DFT results

| formula | space group | system | theory | remark | result |
|---|---|---|---|---|---|
| gas-phase reaction Ir(allyl)(cod) → Ir(cod) + allyl | - | cod: 1,5-cyclooctadiene | a collision-limit estimate on CCSD(T)//PBE0-D3(BJ) | not checked against measurements; the program warned about an electronic state | log10 of an upper bound on the high-pressure rate constant in s⁻¹ (200 °C) -22.4; log10 of an upper bound on the high-pressure rate constant in s⁻¹ (300 °C) -15.0; log10 of an upper bound on the high-pressure rate constant in s⁻¹ (400 °C) -9.8 |
| the reaction RuCp2* + O* → Ru(cyclo[CCHCHCHCH])(Cp)* + OH* on Ru(0001) | - | - | RPBE//rev-vdW-DF2 | this method puts whole depositions too far uphill | reaction energy (each species adsorbed separately) -1.06 eV |
| the gas-phase dissociative ionization e⁻ + ClO2F → ClO2 + F⁺ + 2 e⁻ | - | - | PBE0-D3(BJ)//ωB97X-D3(BJ) | not checked against measurements | thermochemical threshold energy at 0 K 19.49 eV |
| gas-phase dissociative ionization e⁻ + APTES → Si(OEt)3⁺ + NH2CH2CH2CH2 + 2 e⁻ | - | parent molecule: (3-aminopropyl)triethoxysilane | ωB97M-V//ωB97X-D3(BJ) | not checked against measurements | thermochemical threshold energy at 0 K 9.83 eV |
| gaseous 4-methylamino-3-penten-2-one (Hacnac) | - | C atom (bonded to 3 H and N), isolated gas-phase molecule | PBEsol ΔSCF on r2SCAN+rVV10 geometries | - | core-level C 1s binding energy (from the vacuum level, calibrated to one measured line) 291.94 eV; core-level C 1s binding-energy shift (relative to C bonded to 4 H in gaseous CH4) 1.10 eV |
| V_O near the HfO₂/Si(001) interface | - | HfO₂ on the top face of Si(001), site bonded to 4 Hf in the amorphous HfO₂, 3.8 Å from interface 1 | HISS | one site in one model; one charge is only metastable; not converged with the cell's size; a lower structure may be missing; the same calculation in HSE06 missed its lab check | transition level above valence band of Si (+2/+1) 2.29 eV; transition level above valence band of Si (+2/0) 2.20 eV |
| intralayer B interstitial in free-standing monolayer 2H-MoSe₂ | - | - | rev-vdW-DF2 | not checked against measurements | binding energy of the free neutral atom to the sheet (positive if bound) 3.47 eV |
| diamond cubic Si | Fd-3m | O on Si's site, charge -1, 1 unpaired electron, O relaxed off the site, like an interstitial beside a vacancy, no free-carrier scattering | HSE06 (partly with r2SCAN force constants) + T-matrix and Boltzmann transport | the same calculation in r2SCAN missed its lab check on dopants that give free carriers; leaves out scattering by the defect's spin or reorientation; from a small supercell, whose images affect the defect strongly | lattice thermal conductivity at 300 K (1e17 defects/cm³) 173 W/(m K); lattice thermal conductivity at 300 K (1e18 defects/cm³) 166 W/(m K); lattice thermal conductivity at 300 K (1e19 defects/cm³) 132 W/(m K); lattice thermal conductivity at 300 K (1e20 defects/cm³) 66.2 W/(m K) |
| InAs:Mg (F-43m, N_Mg = 2.8×10²⁰ cm⁻³, 1.56% of In sites) | - | periodic doping, neutral charge state, lattice vectors held at pristine r2SCAN+rVV10 values, SOC off | r²SCAN | not checked against measurements | shift of the valence band edge on doping (aligned at the host's cores) 0.016 eV; spectral weight kept by the valence band edge 99 %; share of the valence band edge on Mg 0.1 %; shift of the conduction band edge on doping (aligned at the host's cores) 0.051 eV; spectral weight kept by the conduction band edge 98 %; share of the conduction band edge on Mg 0.2 % |
| cubic Ru₇Sc₄Ge₆ | Im3̄m, #229 | after r2SCAN structural relaxation | HSE06 | - | ballistic conductance per area (across the (001) plane) 0.261 ×10¹⁵ S/m²; ballistic conductance per area (across the (110) plane) 0.272 ×10¹⁵ S/m²; ballistic conductance per area (across the (111) plane) 0.271 ×10¹⁵ S/m² |
| Si₀.₅Ge₀.₅(100)-(2×1), one H on each dimer atom, with 3.3 H nm⁻² subsequently substituted by F | - | surface unit cell of 1.23 nm² | r2SCAN+rVV10 | from a provisional projection; one random arrangement of the alloy | mean F-Si ICOHP (added F bonded to 1 Si) -8.06 eV; mean F-Si bond order ICOBI (added F bonded to 1 Si) 0.66 |
| ScI* + H* → Sc* + HI* on Al₃Sc(111) (mixed Al/Sc termination) | - | - | harmonic transition-state theory on rev-vdW-DF2 | this method missed its lab check on barriers; no saddle, and the path may rise further | log10 of the forward rate constant in s⁻¹ (200 °C, per site at unit coverages) -14.5; log10 of the forward rate constant in s⁻¹ (300 °C, per site at unit coverages) -9.4; log10 of the forward rate constant in s⁻¹ (400 °C, per site at unit coverages) -5.8 |
| F at the Σ5 (001) twist grain boundary in bcc Mo | - | one solute atom per 0.99 nm² | RPBE | the same calculation in r2SCAN missed its lab check | segregation energy from a substitutional site in bulk Mo (negative if bound) (most stable site) -2.15 eV |
| an isolated pair of neutral Ca and Se atoms | - | lowest electronic state found, classical scattering by the repulsive part of the potential, by centre-of-mass energy | scalar-relativistic PBE0 | not checked against measurements | momentum-transfer cross section (at 100 eV) 4.04 Å²; momentum-transfer cross section (at 300 eV) 2.38 Å²; momentum-transfer cross section (at 1000 eV) 1.15 Å²; momentum-transfer cross section (at 3000 eV) 0.567 Å² |
| amorphous hydrogenated silicon with 10 at.% hydrogen content (simulated as H₁₂Si₁₀₈) | - | reaction Si-Si + NH3 → Si-NH2 + H-Si of one molecule with one Si-Si bond, at one 2.33 Å bond picked as typical, with the attacked Si bonded to 4 Si, and the leaving Si to 4 Si at angles of 98°, 99° and 102° to the bond, with the molecule beside it, before it reacts | r2SCAN+rVV10 | a learned potential made the glass | Bader charge of the attacked Si -0.08 e; Bader charge of the leaving Si 0.22 e; Bader charge of the molecule's N -1.20 e; Bader charge of the transferred H 0.40 e |
| amorphous InGaZnO4 of low density (5.53 g/cm³) | - | Ga atom (bonded to 4 O; 3.30 Å from the defect) at an O vacancy (charge +2; the missing O was bonded to 2 In, 1 Ga and 1 Zn; nearest metals Zn at 2.2 Å, In at 2.5 Å, In at 2.6 Å, Ga at 3.0 Å and Ga at 3.3 Å) | LAK on r2SCAN geometries | such values missed their lab check; a learned potential made the glass; includes a lasting rearrangement of the glass | quadrupole coupling C_Q of ⁷¹Ga -29.6 MHz |
| LaRh3Ga2 | P6/mmm | r2SCAN structure | LAK + Boltzmann transport with a constant mean free path | the same calculation in r2SCAN missed its lab check; may not be converged; so anisotropic that a polycrystal's value can lie far from the mean | apparent carrier density from the size of the mean Hall coefficient at 295 K 2.05 ×10²² cm⁻³; Hall mobility at 295 K per nm of mean free path 2.74 cm²/(V s) |
| Cl-covered Al(110) at a coverage of 4.4 Cl atoms/nm², starting from the clean surface | - | reaction Cl(g) → Cl(surface), surface unit cell of 0.90 nm² | RPBE//r2SCAN+rVV10 | r2SCAN+rVV10 missed its lab check | mean reaction energy (from zero up to this coverage) -3.35 eV |
| gas-phase dissociative electron attachment e⁻ + GaMe(OMe)2 → Ga(OMe)2 + CH3⁻ | - | - | CCSD(T)//ωB97X-D3(BJ) | not checked against measurements | thermochemical threshold energy at 0 K 3.26 eV |
| gas-phase electron-impact dissociative ionization e + NOI → NI⁺ + O + 2e | - | - | r2SCAN-D4//ωB97X-D3(BJ) | not checked against measurements | thermochemical threshold energy at 0 K 15.47 eV |
| 4H-SiC | P63mc | O on C's site next to a vacancy of Si, on the hexagonal site of C and the quasi-cubic site of Si, net spin 1 μB at charge -1 and 0 μB at charge -2 | HISS | such barriers missed their lab check, and real ones can be far lower | classical capture barrier from the configuration-coordinate curves (electron capture at charge -1) 0.14 eV; Marcus capture barrier (electron capture at charge -1) 0.14 eV |
| β-Si3N4 | P63/m | interstitial Pt, charge +1, spin 1/2, about Ci symmetry, nucleus: N with 3 Si at 1.77 Å and 1 Pt at 2.40 Å, 2.4 Å from the atom with the most spin, mean of 4 alike | HSE06 | - | net p spin on the atom (in its PAW sphere) 0.049 electrons |
| tetragonal TiPbO₃ | P4mm, #99 | F in an interstitial position | HSE06 | a lower state may be missing; the guest may have taken a host atom's site; this method missed its lab check | highest stable charge 1 e |
| reaction Cu(cyclo[CCH2CH2CHCHCH2CH2CH])* → Cu* + cyclo[CCH2CH2CHCHCH2CH2CH]* on Al-terminated θ-CuAl2(001) | - | - | RPBE//rev-vdW-DF2 | this method puts whole depositions too far uphill; the surface itself rearranges | reaction energy (each species adsorbed separately) -0.02 eV |